First-principles data

[r2SCAN+rVV10] Si(001)-(2×1)-H surface with SB steps (rebonded), reaction BH3(g) + H* → BH2* + H2(g) (exchange with a surface group; the two bonds swap partners) at a surface Si atom that is rebonded to a step, slab model with a 4.73 nm² lateral cell (remark: not checked against measurements): binding energy before reaction (negative if bound) = -0.84 eV
[rev-vdW-DF2//r2SCAN+rVV10] α-cristobalite SiO2(101) with 4.9 Q3 silanols per nm², etch step (*O)SiF3 + HF(g) → *OH + SiF4(g) (HF breaking the last Si-O back bond; once the site has reacted with 2 HF), periodic surface cell, 1.63 nm² in area (remark: not checked against measurements): initial-state adsorption energy E_ads (negative values indicate binding) = -0.69 eV, ΔEr from isolated reactants to desorbed products = -0.16 eV, reaction energy from the separated reactants to the separated products, at the best site found = -0.22 eV, energy of the adsorbed products relative to the separated reactants, before desorption = -0.34 eV, desorption energy of the volatile product = 0.19 eV